First-principles data

With r2SCAN, we obtain for PdPb3 in Cmce a density of 11.54 g/cm³, an energy above competing phases of -1 meV/atom, a cohesive energy of 3.31 eV/atom and a states at Fermi level of 0.43 per eV per atom.

Calculations on AuCl in Cmcm with r²SCAN+rVV10 yield a density of 8.12 g/cm³, an energy above competing phases of 57 meV/atom and a cohesive energy of 2.82 eV/atom. Experimentally, AuCl (I41/amd) has a density of 7.6 g/cm³ and a cohesive energy of 129.2 kcal/mol (298 K).